DFT results

crystal & case & method & remark & log10 of the equilibrium fractional coverage by the intact molecule, ignoring reactions (250 °C) \\
\hline
amorphous SiO₂ with 4.1 OH/nm² & tris(acetylacetonato)iridium adsorbed on a full inhibitor layer of (dimethylamino)trimethylsilane (bound by SiMe3(NMe2) + H* → SiC3H9* + C2H7N; 2.8 per nm²), cell footprint 1.45 nm², gas pressure set to 10 Pa & transition-state theory on HSE06-D3(BJ)//r2SCAN+rVV10 & not checked against measurements; crowded by its periodic images; one patch of a glass that a learned potential made; the slab has a lower form; with estimated vibrations & -6.6 \\